Computed values

ZrVSe4 (space group P2_1) by HSEsol => magnetic moment 0.2 μ_B/atom
CeIr2Sn2 (space group P4/nmm) by DFT (r2SCAN) => magnetic moment 0.2 μ_B/atom
Ti4VGa3(101) (space group I4/mcm), d_slab = 11.0 Å by DFT (r2SCAN) (remark: doubtful) => magnetic moment 0.4 μ_B/atom
Ca2CuAgCoO2S2 (space group I-4m2) by DFT (LDA) => magnetic moment 0.2 μ_B/atom
double perovskite La2NiTiO6(010), d_slab = 5.5 Å by DFT (r2SCAN) => magnetic moment 0.2 μ_B/atom
PrRuSi2 (space group P21/m), (010) surface, 4.1 Å film by PBEsol+SOC => magnetic moment 0.6 μ_B/atom
Fe7Co (space group Fmmm), (110) surface, 9.9 Å film by DFT (r2SCAN) => magnetic moment 2.7 μ_B/atom
FeF2, slab model of the (001) surface, slab thickness of about 10 Å by hybrid DFT (HSE06) (remark: not the ground state) => magnetic moment 1.3 μ_B/atom